* NbTlAg2O4 (I-42m): PBEsol formation energy -1.32 eV/atom
* ordered Sc0.25In0.25Al0.5N (Cmmm): HSE06 lattice constant a 6.140 Å, lattice constant b 8.690 Å, lattice constant c 3.092 Å, density 5.431 g/cm³, mean distance to the nearest neighbour 2.162 Å, shortest distance from Al to its first shell of neighbours 2.173 Å
* ordered In0.25Ga0.75P0.25Sb0.75 (Amm2): rSCAN (remark: doubtful: the gap is so narrow that the bands may be inverted) electron effective mass 0.03 m_e
* SnBiPS6 (R3), +3% (0001) biaxial strain: r2SCAN+D3(BJ) lattice constant a 6.439 Å, lattice constant c 16.82 Å, density 4.545 g/cm³, mean distance to the nearest neighbour 2.364 Å, shortest distance from S to its first shell of neighbours 2.257 Å, longest distance from S to its first shell of neighbours 2.288 Å
* Ni3Ir3Mo2 (P-6m2): r2SCAN+rVV10 (remark: doubtful: it includes the strain energy of another functional's geometry) formation energy -0.20 eV/atom
* SeO2Cl2 (Fdd2): HSE06+D3(BJ) formation energy -0.31 eV/atom
* SnGe3Te4 (Pmmm): r2SCAN lattice constant a 4.287 Å, lattice constant b 6.087 Å, lattice constant c 8.598 Å, density 6.269 g/cm³, mean distance to the nearest neighbour 3.003 Å
* MgLi4P2 (Cmmm): r2SCAN+D3(BJ) density of states within about 0.2 eV of the Fermi level 0.201 states/eV per atom